Computed values

compound	symmetry	case	method	remark	result
Ni4AgCuSn2	P4/mmm, tetragonal	-0.5% uniaxial deformation along [100]	PBE	-	electronic density of states near the Fermi level (within about 0.2 eV) 0.642 states/eV per atom
ScPd2In	Fm-3m	on the lattice of ScAg2In	LDA	-	electronic density of states near the Fermi level (within about 0.2 eV) 0.515 states/eV per atom; average vF 6.347 10⁵ m/s
tin	R-3, rhombohedral	-	r2SCAN	-	electronic density of states near the Fermi level (within about 0.2 eV) 0.138 states/eV per atom; total-energy difference E − E_P63/mmc 82.23 meV/atom
1T-platinum diselenide	P-3m1, trigonal	in the PtS2 lattice	r2SCAN+rVV10	-	electronic density of states near the Fermi level (within about 0.2 eV) 0.200 states/eV per atom; average vF 4.056 10⁵ m/s; Hill shear modulus 41.58 GPa; VRH-averaged elastic modulus E 108.0 GPa; second-order elastic constant C11 241.1 GPa; second-order elastic constant C12 103.3 GPa
PbRu2SnO6	P4/mmm, tetragonal	-	PBE	doubtful	electronic density of states near the Fermi level (within about 0.2 eV) 0.467 states/eV per atom; maximum site-projected spin moment 0.950 μ_B
AuAgIn	R3m, rhombohedral	-	PBEsol	-	electronic density of states near the Fermi level (within about 0.2 eV) 0.321 states/eV per atom
PbSn	R-3m, rhombohedral	-	PBEsol	-	electronic density of states near the Fermi level (within about 0.2 eV) 0.519 states/eV per atom; average vF 13.26 10⁵ m/s
ordered Sn0.25Ge0.75	P-4m2, tetragonal	(100)-plane biaxial strain: -1%	optB88-vdW	-	electronic density of states near the Fermi level (within about 0.2 eV) 0.077 states/eV per atom; energy difference ΔE with respect to the unstrained lattice 1.851 meV/atom; average in-plane stress (tensile positive) -1.111 GPa
Ca2Pd2Ge	Fdd2, orthorhombic	biaxially strained by +1% in the (100) plane, cell otherwise fixed	PBEsol	-	electronic density of states near the Fermi level (within about 0.2 eV) 0.340 states/eV per atom; energy difference ΔE with respect to the unstrained lattice 1.490 meV/atom; average in-plane stress (tensile positive) 1.346 GPa
WRu	P-6m2, hexagonal	-	LDA	-	electronic density of states near the Fermi level (within about 0.2 eV) 0.781 states/eV per atom; average vF 5.283 10⁵ m/s
L12 CuPt3	Pm-3m	+2.4% shear strain between [110] and [001]	PBEsol	-	electronic density of states near the Fermi level (within about 0.2 eV) 0.807 states/eV per atom; energy difference ΔE with respect to the unstrained lattice 3.210 meV/atom; stress in shear 2.974 GPa
ZrNbN2	P-6m2, hexagonal	(0001)-plane biaxial strain: -3%	r2SCAN	-	electronic density of states near the Fermi level (within about 0.2 eV) 0.307 states/eV per atom; average vF 4.572 10⁵ m/s; energy difference ΔE with respect to the unstrained lattice 43.91 meV/atom; average in-plane stress (tensile positive) -21.76 GPa
Ta2ZrMoC2	P3m1, trigonal	-	r2SCAN	-	electronic density of states near the Fermi level (within about 0.2 eV) 0.551 states/eV per atom
PdNi3Si4	Pm, monoclinic	-	PBE	-	electronic density of states near the Fermi level (within about 0.2 eV) 0.288 states/eV per atom
hexagonal NiSe	P63/mmc	-1% biaxial strain in the (11-20) plane	PBE	-	electronic density of states near the Fermi level (within about 0.2 eV) 0.602 states/eV per atom
ordered Ta0.5Nb0.5C	P4/mmm, tetragonal	(110)-plane biaxial strain: -1.5%	PBEsol	-	electronic density of states near the Fermi level (within about 0.2 eV) 0.325 states/eV per atom; average vF 8.801 10⁵ m/s; energy difference ΔE with respect to the unstrained lattice 14.55 meV/atom; average in-plane stress (tensile positive) -13.98 GPa